First-principles data

Crystal & Symmetry & Case & Theory & Shortest Al-N distance (among the unstrained crystal's neighbours, at the highest stress) [Å] & Longest Al-N distance (among the unstrained crystal's neighbours, at the highest stress) [Å] & Shortest Ga-N distance (among the unstrained crystal's neighbours, at the highest stress) [Å] & Longest Ga-N distance (among the unstrained crystal's neighbours, at the highest stress) [Å] \\
\hline
AlN & No. 186 & ordered Ga-for-Al substitution (1 per 2 Al sites), WZ, AlGaN2 cell, P3m1, net charge 0, full Ga (0001) planes, pure shear on the (10-10)[-12-10] slip system, other σ_ij relaxed & r²SCAN & 1.88 & 1.96 & 1.91 & 1.98 \\